compound & case & method & remark & out-of-plane IR intensity per cell [km/mol] \\
\hline
(101)-oriented alpha-cristobalite SiO$_{2}$ with 4.9 Q3 Si-OH surface sites per nm² & band of the O-H stretch of weakly hydrogen-bonded OH bonded to Si (2 modes per cell) at the reacting site before the step O-H* + HfCl4 → O-HfCl3* + HCl, cell covering 1.6 square nanometres & rev-vdW-DF2 & not checked against measurements & 34 \\